(110) Pd₅Au₄Bi surface (P4/mmm), film thickness 9.5 Å by SevenNet-l3i5 (machine-learned potential) => surface energy σ 0.68 J m⁻²
ordered Cd₀.₆Zn₀.₄Te₀.₈Se₀.₂ (Cm) by PET-MAD-S 1.6 (machine-learned potential) => compression modulus 43 GPa
(100) Rh₃In surface (Pmmn), film thickness 9.0 Å by DFT (r2SCAN) => work function φ 4.75 eV
(001) TlI₃ surface (Pnma), film thickness 19.1 Å by DFT-PBEsol => surface energy σ 0.09 J m⁻²
CsHgBiF₆ (P312) by DFT-PBEsol => lowest zone-center optical phonon frequency (negative if imaginary) 17.72 cm-1
La6MoO12 (R-3), S substituting for O (next to 1 Mo), 4.17% S by hybrid DFT (HSE06) => calculated widest gap in the density of states around EF 3.333 eV, calculated energy of the lowest unoccupied state relative to the highest occupied state 3.333 eV
(110) CaSc₄Pd₅ surface (P4/mmm), film thickness 7.0 Å by DFT (r2SCAN) => near-Fermi-level density of states (DOS, window half-width ≈ 0.2 eV) 0.606 states/eV per atom
ordered In₀.₇₅Ga₀.₂₅Se₀.₂₅S₀.₇₅ (Pm), In-site Sn (next to 1 In and 3 S), on 1 of 12 sublattice sites by DFT (r2SCAN) (remark: doubtful: the cells may be in different spin or electronic states, so their differences needn't come from the stated change) => calculated widest gap in the density of states around EF 1.281 eV, calculated energy of the lowest unoccupied state relative to the highest occupied state 0.000 eV
Sn2Ge5C (Pm), neutral Sn vacancy (next to 3 Ge and 1 Sn), 32-atom cell, from the pure elements by DFT (r2SCAN) => defect formation enthalpy ΔHf 0.84 eV
HfCoGe (Pnma) by DFT (LDA) (remark: doubtful: it includes the strain energy of another functional's geometry) => enthalpy of formation -0.75 eV per atom
ordered In₀.₅Al₀.₁₂₅Ga₀.₃₇₅S₀.₇₅Se₀.₂₅, atomically thin sheet by HSE06@PBE => calculated band gap Eg 2.75 eV
ordered Mn₃Si₀.₂₅Ge₀.₇₅ (Pm-3m) by DFT (r2SCAN) (remark: doubtful: the cells may be in different spin or electronic states, so their differences needn't come from the stated change) => average volume per atom 12.7 Å³ per atom
FePt₄Pd₄ (I4/mmm) by DFT-PBEsol => compression modulus 237 GPa
Cu₃SbS₄ (P-43m), S-site As, 12.5% As doping by DFT (r2SCAN) => a-axis lattice constant 5.395 Å, mean dopant–neighbour distance over the 4 closest atoms 2.406 Å, volumetric strain based on volume per atom 1.316 %
Rh₈FeCo (Cmmm) by MACE-MPA-0 (machine-learned potential) => isotropic aggregate VS 3.378 km/s, elastic Debye temperature θD 467.4 K
(10-10) Mn₆Ge₂P surface (P-62m), film thickness 5.5 Å by r2SCAN+rVV10 => magnetic moment per atom 2.30 Bohr magnetons per atom
SnPb₃Se₂Te₂ (Fmm2) by DFT (r2SCAN) => average distance between Sn and its 6 nearest neighbours 3.198 Å
PtAl₂In₂Ga (P-4m2) by r2SCAN+SOC => near-Fermi-level density of states (DOS, window half-width ≈ 0.4 eV) 0.274 states/eV per atom, E_mix (ref. PtAl₄Ga and PtIn₄Ga, both P4/mmm) 73.25 meV atom⁻¹
In₃P₂As (P6₃mc) by PET-OMat-S (machine-learned potential) => Voigt–Reuss–Hill shear modulus 28.59 GPa, E_VRH 72.77 GPa, single-crystal elastic constant C11 93.61 GPa, single-crystal elastic constant C12 38.11 GPa, single-crystal elastic constant C13 26.68 GPa, single-crystal elastic constant C33 110.2 GPa
Ba₃ZnO₄ (R-3c), neutral Ba-site vacancy, 32 atoms per supercell by DFT-PBEsol => total spin moment ms of the cell 2 μB, highest spin moment of any atom 0.311 μB
AgNiO2, (100) film, about 10 Å thick (on the ordered crystal's own axes) by PBEsol+DMFT => largest paramagnetic-state d-shell local moment at long times 1.158 μB, largest unscreened (instantaneous) d-shell local moment 1.462 μB
RaAg₂SnSe₄ (I222) by PET-MAD-S 1.6 (machine-learned potential) => enthalpy of formation -0.85 eV per atom
ZrOsAs (P31m), As-site Sb (next to 6 Os and 3 Zr), on 1 of 9 sublattice sites by hybrid DFT (HSE06) => substitution energy E_sub 0.93 eV
(10-10) CoCuSn₆ surface (R-3), film thickness 5.3 Å by BEEF-vdW (remark: doubtful: it includes the strain energy of another functional's geometry) => surface energy σ 0.35 J m⁻²
(100) Co₃Pt₄Ni surface (I4/mmm), film thickness 5.7 Å by DFT-PBEsol => surface energy σ 2.60 J m⁻²
KCrSeTe (R3m), neutral Se-site vacancy, 28 atoms per supercell by hybrid DFT (HSE06) (remark: doubtful) => calculated widest gap in the density of states around EF 0.558 eV
ordered BaCu₂Te₀.₇₅Se₁.₂₅ (Pm) by hybrid DFT (HSE06) (remark: doubtful: it includes the strain energy of another functional's geometry) => E_mix (ref. BaCu₂Te₂ and BaCu₂Se₂, both Pnma) 20.31 meV atom⁻¹
Cr₂Si₂O₇ (C2/m) by DFT (r2SCAN) (remark: not the ground state) => a-axis lattice constant 6.168 Å, cell parameter along the b axis 8.246 Å, cell parameter along the c axis 4.616 Å
RuIrNi₂Al₄ (R-3m), neutral Al on the Ir site, 32 atoms per supercell by hybrid DFT (HSE06) => near-Fermi-level density of states (DOS, window half-width ≈ 0.4 eV) 0.377 states/eV per atom
ordered CsLiSe₀.₅S₀.₅ (P-1) by AM05 => calculated band gap Eg 2.15 eV
(001) rock-salt NpS surface, film thickness 10.8 Å by DFT (r2SCAN) => surface energy σ 0.54 J m⁻²
C54 TiSi₂ (Fddd) by DFT (r2SCAN) => near-Fermi-level density of states (DOS, window half-width ≈ 0.4 eV) 0.345 states/eV per atom